Calculated properties

According to r2SCAN, rhombohedral MgScN₂ [R-3m, no. 166] has a bulk modulus K of 164 GPa.

According to r2SCAN, Ni3Pt13 [Amm2] has a ΔHf of -0.06 eV atom⁻¹.